DFT results

wurtzite ZnO, sulfur on the oxygen site, charge +1, spin 1/2, about C1 symmetry, nucleus: Zn with 3 O at 1.95 to 1.96 Å and 1 S at 2.26 Å, 2.26 Å from the atom with the most spin / r²SCAN on HSE06 geometries (remark: this charge is never the stable one; not fully relaxed; probably depends on the cell's size; sensitive to the k-mesh) / eQV_zz/h (⁶⁷Zn) 9.92 MHz / ∫(ρ↑ − ρ↓) dV over the atom's Voronoi cell 0.006 electrons